Computed values

Within transition-state theory on ωB97M-V//r2SCAN+rVV10, the reaction SiH3Cl(g) → SiH3* + Cl* (dissociative adsorption) at neighbouring atoms of two dimers in one row (bare Si and bare Si) on otherwise H-passivated Si(001)-2×1 surface (2.36 nm² supercell) (remark: r2SCAN+rVV10 missed its lab check on barriers) is found to have a log10 of the reaction rate per free site in s⁻¹ from the gas at 1 Torr and 400 °C of 4.3, a log10 of the reaction rate per free site in s⁻¹ from the gas at 1 Torr and 600 °C of 3.9, a log10 of the reaction rate per free site in s⁻¹ from the gas at 1 Torr and 800 °C of 3.6 and a log10 of the reaction rate per free site in s⁻¹ from the gas at 1 Torr and 1000 °C of 3.5.
CaTiO3 (perovskite, 8 f.u. cell, 4 Zr in place of Ti) (P1, one SQS, σ_ij = 0, pseudocubic frame with a ≤ b ≤ c) was studied in LDA (remark: the same calculation in r2SCAN+rVV10 missed its lab check; the cell is polar, so this may be a frozen ferroelectric's response), where its a-axis soft-mode frequency equals 66 1/cm, its soft-mode frequency ω_s in the b direction equals 66 1/cm, its soft-mode frequency ω_s in the c direction equals 211 1/cm, its fractional soft-mode contribution to ε_ion along a equals 0.41, its fraction of the b-axis ionic permittivity due to the soft mode equals 0.11 and its soft-mode fraction of the ionic dielectric tensor component ε_ion,cc equals 0.07.
Within r²SCAN, a Cr-for-In substitution in ordered In0.125Al0.875N (Cm) (atomically ordered alloy) is found to have a minimum Cr–N interatomic distance in charge state +3 of 1.76 Å, a magnitude of the Cr displacement from its lattice site for defect charge +3 of 0.03 Å, a minimum Cr–N interatomic distance in charge state +2 of 1.81 Å, a magnitude of the Cr displacement from its lattice site for defect charge +2 of 0.03 Å, a minimum Cr–N interatomic distance in charge state +1 of 1.87 Å and a magnitude of the Cr displacement from its lattice site for defect charge +1 of 0.03 Å.
the reaction Mo(NH)* → Mo* + NH* on Mo/N-terminated β-Mo2N(001) was studied in rev-vdW-DF2 (remark: the saddle has no imaginary mode on a rigid slab; the barrier may be too low, as DFT didn't follow the whole path), where its length of the breaking Mo-N bond in the transition state equals 2.84 Å, its Q_ads^TS (Bader, net) equals -0.59 e and its zero-point energy correction to the forward activation energy equals 0.00 eV.
polar o-ZrO2 co-doped with cation-site Y (6.25%) and anion-site F (3.12%) (zero stress, single Zr30Y2O62F2 SQS, homogeneous polarization switching via Pbcm, O ions crossing the cation planes) was studied in r²SCAN (remark: the same calculation in r2SCAN+rVV10 missed its lab check; real films switch at far lower fields), where its intrinsic coercive field from the maximum slope of the switching path, forward equals 14.3 MV/cm and its intrinsic E_c from the steepest slope of the path (backward) equals 14.4 MV/cm.
The etch step *Zn + *OH + HF(g) → *Zn-F + H2O(g) (HF turning OH into H2O) on hydroxylated wurtzite ZnO(0001), with 5.6 bridging OH per nm² (1.08 nm² supercell) was studied in RPBE//r2SCAN+rVV10 (remark: not checked against measurements; the polar slab has an unscreened field; the product is barely a minimum), where its reaction energy from the separated reactants to the adsorbed products, before desorption equals -0.81 eV and its product desorption energy equals 0.36 eV.
an O vacancy in the near-interface region of crystalline monoclinic HfO2(001) on amorphous SiO2 (6.0 Å into the amorphous SiO2 from interface 1, total charge 0, reaction: Si-Si + H2 → Si-H + H-Si) was studied in r2SCAN + harmonic transition-state theory (remark: one path at one site in one model; an end point may not be fully relaxed; only H's modes are counted; no tunnelling; not checked against measurements), where its k_H/k_D for the reverse reaction at 125 °C equals 2.6 and its k_H/k_D for the reverse reaction at 400 °C equals 1.9.
the reaction SiFI3* → SiI3* + F* on Ru/Si-terminated CsCl-type RuSi(110) was studied in r2SCAN+rVV10//rev-vdW-DF2 (remark: not checked against measurements), where its ΔE_rxn (species adsorbed separately) equals -0.90 eV.